First-principles data

With MS-B86bl, we obtain for TaMoAsP [#44] (+1.5% uniaxial strain along [100]) a density of states within about 0.2 eV of the Fermi level of 0.374 states/eV per atom and a mean Fermi velocity of 4.907 10⁵ m/s.